PBEsol+U gives N substituting for O (next to 3 Mg and 1 Zn) in MgZnO2 in P3m1 (1 in 18) a M_tot per cell of 0.999 Bohr magnetons and a largest atomic spin magnetic moment of 0.430 Bohr magnetons.

DFT (PBEsol) predicts that YIn2N3(010) surface in Immm (film thickness 4.8 Å) has a surface energy σ of 0.9 J m⁻².

DFT (PBEsol) predicts that the neutral point defect C_{i} in TaCuAl10 in P-1 (36-atom supercell, referenced to the pure elements) has a formation enthalpy of 0.9 eV.

DFT-LDA gives the point defect Bi_{Te} (site 1 of 2) in a sheet of GeSb2Se2Te2 (1 of 8 replaced) a computed largest gap near EF of 0.542 eV and a computed occupied-unoccupied gap of 0.000 eV.